DFT results

When an In atom (in C2H6In; bonded to 2 C, and to 2 Si and 2 Ti of the surface) of reacted InMe3 (split into C2H6In (on Si and Ti) and CH3 (on Si)) on clean C54-TiSi₂(001) (adsorbed at a surface density of 0.64 × 10¹⁴ per cm²) is calculated with r²SCAN ΔSCF on r²SCAN+rVV10 geometries (remark: not checked against measurements; the thin slab distorts; the surface is metastable, as it has a lower form; other products may be lower), the core-level In 3d5/2 binding-energy shift (relative to In bonded to 3 C in gaseous InMe3, after adding the adsorbate-free surface's work function) is -2.60 eV, the initial-state part of the In 3d5/2 shift (relative to In bonded to 3 C in gaseous InMe3, after adding the adsorbate-free surface's work function) is 0.41 eV and the final-state (screening) part of the In 3d5/2 shift (relative to In bonded to 3 C in gaseous InMe3, after adding the adsorbate-free surface's work function) is -3.01 eV.
We ran rev-vdW-DF2//r²SCAN+rVV10 on the reaction O-H* + MoOCl4 → O-MoOCl3* + HCl on hydroxylated m-ZrO₂(1̄11) slab carrying 4.5 bridging OH per nm² (lateral cell area: 1.33 nm²) (remark: r2SCAN+rVV10 missed its lab check on barriers; a lower path may exist) and found that its E_TS − E(separated reactants) is -1.60 eV.
When the reaction H₂O(a) → OH(a) + H(a) on Al-terminated γ-TiAl(110) is calculated with harmonic transition-state theory on r²SCAN+rVV10//rev-vdW-DF2 (remark: the same calculation in rev-vdW-DF2 missed its lab check on barriers; the slab's lower magnetic state isn't used), the log₁₀ of the forward rate constant k_f (s⁻¹) at 200 °C is 9.2, the log₁₀ of the forward rate constant k_f (s⁻¹) at 300 °C is 9.6, the log₁₀ of the forward rate constant k_f (s⁻¹) at 400 °C is 9.9, the log10 of the reverse rate constant in s⁻¹ at 300 °C, per site at unit coverages is -1.3 and the common logarithm of the reaction probability per molecule striking the surface from the gas at 300 °C is -0.2.
When interstitial H in amorphous Ga-Zn-O with an Ga/Zn atomic ratio of 1/5 (-1 charge state, OH with O bonded to Zn×3 (2.00/2.10/2.20 Å), d(H···O) = 1.7 Å to the next O) is calculated with DFT-r2SCAN (remark: a learned potential made the glass; this method's wavenumbers just missed their lab check), the calculated harmonic O-H stretch frequency is 3200 1/cm, the O–H bond distance is 0.990 angstrom and the Bader charge on H is 0.60 e.
We ran HSE06 on r²SCAN geometries on an O atom (bonded to 1 In, 1 Ga and 1 Zn at 1.85 to 2.15 Å) in non-crystalline In–Ga–Zn oxide with [In]:[Ga]:[Zn] = 4:1:1 (quenched structure 2, no defects) (remark: such values missed their lab check; a learned potential made the glass) and found that its ¹⁷O C_Q is 4.93 MHz.
We ran one-shot HSE06 on r²SCAN+rVV10 orbitals and geometries on an unsupported (111) nanosheet comprising 5 cationic layers of orthorhombic Pca21-Hf₀.₅Zr₀.₅O₂ (polarization along the c axis, alternating Hf/Zr layers, coverage of 3 H₂O per 45 Å² on each surface) (remark: not checked against measurements; sensitive to the arrangement of H) and found that its IE shift vs. bare film (from bulk E_v, avg. of both faces) is -0.74 eV.
When Mg-substituted perovskite CaTiO₃ (1 Mg on Ca sites per 8 formula units) (stress-free, space group Pm) is calculated with r²SCAN+rVV10 (remark: not checked against measurements), the effective coordination number of Mg is 4.1, the maximum displacement d_max of Mg from its ideal site is 0.11 angstrom, the avg. bond distance for Ti is 1.950 angstrom, the minimum first-shell bond length R_min of Ti is 1.875 angstrom, the effective coordination number of Ti is 5.9 and the maximum displacement d_max of Ti from its ideal site is 0.11 angstrom.
We ran r²SCAN with half a core hole on an O atom (neighbours Ga at 1.83 Å (which has 4 O), Zn at 1.89 Å (4 O), Zn at 1.95 Å (4 O)) in non-crystalline In–Ga–Zn oxide with [In]:[Ga]:[Zn] = 1:1:2 (melt-quench model no. 1, without defects, 1 eV smearing, energy calibration from the experimental ZnO peak position) (remark: such values missed their lab check; a learned potential made the glass) and found that its O K-edge absorption threshold (taken at a cross-section of 0.25 Mb) is 532.43 eV, its centroid energy of the O K-edge absorption spectrum between 528 and 548 eV is 538.96 eV, its photon energy of the 1st of 3 absorption maxima at the oxygen K edge is 536.2 eV, its position of the 2nd of 3 oxygen K-edge absorption peaks is 537.7 eV and its O K-edge XANES peak position (peak 3 of 3) is 545.6 eV.
When cyclo[C(CH₂CH₃)(SiH)CHCHCHCH]* → cyclo[C(CH₂CH₃)(Si)CHCHCHCH]* + H* on CsCl-type RuSi(110) with mixed Ru/Si termination is calculated with harmonic transition-state theory on optB88-vdW//rev-vdW-DF2 (remark: the same calculation in rev-vdW-DF2 missed its lab check on barriers), the log₁₀ of the forward rate constant k_f (s⁻¹) at 200 °C is 7.1, the log₁₀ of the forward rate constant k_f (s⁻¹) at 300 °C is 8.2, the log₁₀ of the forward rate constant k_f (s⁻¹) at 400 °C is 9.0 and the log10 of the reverse rate constant in s⁻¹ at 300 °C, per site at unit coverages is 10.4.
When an ordered monolayer of the sulfonic acid C12H26O3S (R-SO3H → RSO3* + H*, R = dodecyl, H* on a surface anion) on bare monoclinic HfO₂(1̄11) substrate is calculated with optB88-vdW on rev-vdW-DF2 geometries (remark: this kind of calculation missed its lab check), the energetically most favourable coverage on a per-molecule basis, of 2.29 and 4.58 is 2.29 molecules/nm².
When a Zn atom (bonded to 5 O; 3.39 Å from the defect) at interstitial H (charge -1; as H on metal; nearest metals Ga at 1.6 Å, Ga at 2.3 Å, Zn at 2.6 Å, Zn at 3.1 Å and Zn at 3.3 Å) in non-crystalline In–Ga–Zn oxide with [In]:[Ga]:[Zn] = 1:3:6 is calculated with HSE06 on r²SCAN geometries (remark: such values missed their lab check; a learned potential made the glass; usually not the lowest form at this charge; the sign means little, as η is near 1), the ⁶⁷Zn NQCC (C_Q) is 14.0 MHz.
When CF₃ adsorbed on the hydroxylated α-Al₂O₃ (0001) surface (15.3 bridging OH nm⁻²) (molecularly adsorbed at 0.73 per nm²) is calculated with r²SCAN+rVV10, the shortest nonbonded C···O distance between adsorbate C and surface O is 2.66 angstrom and the maximum adsorption-induced C–F bond length change is 0.013 angstrom.
When lanthanum-doped Hf₀.₅Zr₀.₅O₂, antipolar orthorhombic phase (Pbca), 6.25% of cation sites doped, 1.56% of oxygen sites vacant as compensation (epitaxially strained to the (111) plane of the polar phase at +3% biaxial strain, in its own lowest-energy orientation, single Hf₁₅Zr₁₅La₂O₆₃ SQS) is calculated with r²SCAN+rVV10, the effective coordination number of La is 7.3, the mean bond length of lanthanum atoms is 2.449 angstrom, the effective coordination number of Hf is 6.6, the mean bond length of hafnium atoms is 2.145 angstrom, the effective coordination number of Zr is 6.5 and the mean bond length of zirconium atoms is 2.156 angstrom.
We ran scalar-relativistic LDA on a neutral N atom interacting with a neutral Re atom in vacuum (lowest electronic state found, relative to the separated-atom limit) (remark: not checked against measurements) and found that its E_int at R = 0.5 Å is 776.8 eV, its E_int at R = 0.6 Å is 424.9 eV and its E_int at R = 0.7 Å is 236.4 eV.
We ran ωB97M-V//ωB97X-D3(BJ) on the reaction MoH₂Cl₄(g) + e⁻ → MoHCl₄(g) + H⁻(g) (remark: not checked against measurements; the neutral has a lower form) and found that its 0 K thermochemical threshold energy is 0.65 eV.
When the electron-induced heterolytic cleavage BHI → BH⁺ + I⁻ in the gas phase is calculated with PBE0-D3(BJ)//ωB97X-D3(BJ) (remark: not checked against measurements), the 0 K thermochemical threshold energy is 9.76 eV.
When the TS for the abstraction SiHCl₃ + SiCl₃ → SiHCl₂ + SiCl₄ in the gas phase (doublet pathway) is calculated with ωB97X-D3(BJ), the magnitude of ν_imag is 432 1/cm, the length of the additional Si–Si bond between the two reactants is 4.65 angstrom, the Si–Si Mayer bond order (additional bond between the reactants) is 0.13, the Hirshfeld partial charge summed over the first reactant's atoms is -0.02 e and the integrated spin density on the atoms of reactant 1 is 0.57.
We ran PBE0-D3(BJ) on gaseous TaHI4 and found that its r(Ta-H) between the central atom and the ligand is 1.715 angstrom, its shortest Ta-I distance, centre to ligand is 2.621 angstrom, its longest Ta-I bond length, centre to ligand is 2.651 angstrom, its q(Ta) of the central atom, IAO is 0.77 e and its QTAIM atomic charge q(Ta) at the central atom is 1.95 e.
When the reaction [C4H9O3P]H* + Hf(MeCp)2Me(OMe) → [C4H9O3P]Hf(MeCp)2(OMe)* + CH4 (Hf(MeCp)2Me(OMe) = methoxo(methyl)bis(methylcyclopentadienyl)hafnium) at a full inhibitor layer of butylphosphonic acid (bound by BuPO3H2 + OH* → PC4H10O3* + H2O; 3.4 per nm²), less one molecule per cell, on amorphous SiO₂ surface bearing 4.1 OH groups per nm² (lateral cell area: 1.45 nm²) is calculated with rev-vdW-DF2//r²SCAN+rVV10 (remark: not checked against measurements; one patch of a glass that a learned potential made; the slab has a lower form), the reaction energy with the products still adsorbed, referenced to the separated reactants is -2.06 eV and the overall reaction energy, separated reactants to separated products is -1.90 eV.
We ran DFT (LDA) on rutile TiO₂ with 1 Ti replaced by Mg and 1 oxygen vacancy in a supercell of 8 formula units (lowest-energy config. found, fully strained (101) epi film on SnO₂, SG P1) (remark: not checked against measurements; for one orientation of the dopants) and found that its ΔE_strain relative to the unstrained structure is 95.0 meV per formula unit, its ½(σ_11 + σ_22) in the film plane (positive when tensile) is 10.1 GPa, its film in-plane strain set through the basal cell parameter (positive in tension) is 3.50 % and its in-plane lattice-mismatch strain via c (negative if compressive) is 8.13 %.
We ran DFT (LDA) on vacancy-compensated Ga-doped ZrO₂ (monoclinic, P21/c) with 6.25% Ga on cation sites and 1.56% vacancies on O sites (epitaxially strained to the (111) plane of the polar phase at +2% biaxial strain, in its own lowest-energy orientation, single Zr₃₀Ga₂O₆₃ SQS) (remark: not checked against measurements) and found that its ⟨ε_∞⟩ is 5.41.
When an O atom (bonded to 1 In, 1 Ga and 1 Zn; 3.21 Å from the defect) at interstitial H (charge +1; as a hydroxyl; nearest metals In at 2.6 Å, In at 2.6 Å, Zn at 2.8 Å, Ga at 3.0 Å and Ga at 3.0 Å) in low-density amorphous InGaZnO₄ (5.53 g/cm³) is calculated with DFT-r2SCAN (remark: such values missed their lab check; a learned potential made the glass), the ¹⁷O C_Q is 4.89 MHz and the quadrupolar asymmetry parameter η_Q is 0.35.
When an isolated 0.68 nm thick (112̄0) slab of Ru (P6₃/mmc) (5-atomic-layer-thick film) is calculated with DFT-r2SCAN (remark: magnetic here, unlike the bulk, perhaps spuriously; functionals differ widely on its moments), the N(E_F) is 0.909 states/(eV atom).
We ran DFT-r2SCAN on a Zn atom (bonded to 4 O; 3.45 Å from the defect) at interstitial H (charge -1; as a hydroxyl; nearest metals Zn at 2.3 Å, Zn at 2.3 Å, Zn at 2.4 Å, Zn at 2.5 Å and Zn at 2.7 Å) in amorphous In-Zn oxide (In:Zn = 1:3) (remark: not checked against measurements; a learned potential made the glass; it may ionize in a larger cell; metals trap two of the electrons, and in HSE06 such forms are almost never as stable as charge +1; includes a lasting rearrangement of the glass; without the cell's charged background, about 0.2 eV higher per unit of positive charge; with the core hole its sign may differ) and found that its initial-state chemical shift of the Zn 1s binding energy from its mean in the defect-free film is 0.15 eV and its change in the atom's initial-state Zn 1s binding energy on introducing the defect is -0.16 eV.
When the gas-phase dissociative electron attachment e⁻ + AlMe2(dmae) → AlMe2 + dmae⁻ (dmae: 2-dimethylaminoethoxo) is calculated with PBE0-D3(BJ)//ωB97X-D3(BJ) (remark: not checked against measurements), the 0 K thermochemical threshold energy is 3.96 eV.
When oxygen vacancy (V_O) in amorphous indium gallium zinc oxide with In:Ga:Zn = 5:1:3 (number of atoms: 168, sample index: 5, Fermi level: CBM, reference: ½O₂) is calculated with DD-PBE0 (remark: a learned potential made the glass; not checked against measurements), the formation energy E^f[X^q] of the lowest-energy site, q = +2 is 2.14 eV.
We ran ωB97X-D3(BJ) on gaseous SnEtCl (name: chloro(ethyl)tin) and found that its energy of zero-point vibrations is 1.787 eV.
We ran transition-state theory on rev-vdW-DF2//r²SCAN+rVV10 on the reaction [C11H19O2]* + MoO2Cl2 → Cl* + [C11H19O2]MoO2Cl at a full inhibitor layer of 2,2,6,6-tetramethyl-3,5-heptanedione (enol) (bound by Hthd + NH2* → C11H19O2* + NH3; 1.7 per nm²) on amorphous Si₃N₄ with 4.3×10¹⁴ cm⁻² NH₂ and 4.3×10¹⁴ cm⁻² NH (lateral cell area 1.16 nm², under 10 Pa of gas) (remark: not checked against measurements; from a constrained structure, not a true saddle; its edge-sharing tetrahedra may be unusually reactive; one patch of a glass that a learned potential made; the slab has a lower form; with estimated vibrations) and found that its base-10 logarithm of the unimolecular rate constant from the adsorbed state in s⁻¹ at 400 °C is -13.1.
When gaseous As(iBu)Cl2 is calculated with PBE0-D3(BJ), the total dipole moment is 3.07 D, the HOMO level is -7.54 eV, the theoretical E_gap (HOMO-LUMO) is 6.19 eV, the zero-point energy (ZPE) is 327.8 kJ/mol, the entropy at 298 K and standard pressure is 423 J/(mol K) and the harmonic wavenumber of the most intense infrared absorption is 3124 1/cm.
When a lone W adatom on 1.5% biaxially compressed Cu(100) is calculated with r²SCAN+rVV10 (remark: not checked against measurements; functionals disagree on its spin), the activation energy for adatom hopping along the easiest direction is 0.634 eV and the surface exchange barrier is 0.863 eV.
We ran r²SCAN+rVV10 on Hf₀.₅Zr₀.₅O₂:(Y,Ta) in the polar Pca2₁ phase, on 6.25% and 6.25% of cation sites respectively ((001) layer strained biaxially by +2%, random alloy modelled by a single Hf₁₄Zr₁₄Y₂Ta₂O₆₄ SQS, no domain walls, long axis as 1 and polarization direction as 3, fluorite taken as the nonpolar reference) (remark: not checked against measurements) and found that its d33,f along the film normal is -6.63 pm/V.
We ran DFT-r2SCAN on a substitutional In atom complexed with a substitutional Ga atom in diamond cubic Si (net charge 0 e) (remark: such values missed their lab check; one k-point can split like atoms by about 0.3 eV; the frozen core may make Si's shifts 10 to 20% too large) and found that its ΔE_B(Si 2p) relative to the perfect crystal (initial state, mean of 3 atoms 3.0 Å from the defect centre) is -0.16 eV, its ΔE_B(Si 2p) relative to the perfect crystal (initial state, mean of 3 atoms 3.2 Å from the defect centre) is -0.29 eV, its ΔE_B(Si 2p) relative to the perfect crystal (initial state, mean of 2 atoms 4.0 Å from the defect centre) is -0.04 eV, its Si 2p binding energy shift from the defect-free crystal in the initial-state approximation, for one atom 4.8 Å from the defect centre (lower value of 2 site types at this distance) is 0.06 eV, its initial-state ΔE_B(Si 2p) w.r.t. perfect crystal (avg. of 2 atoms at r = 4.8 Å from defect center, higher-valued of 2 site types at this r) is 0.12 eV and its ΔE_B(Si 2p) relative to the perfect crystal (initial state, mean of 2 atoms 4.9 Å from the defect centre) is 0.10 eV.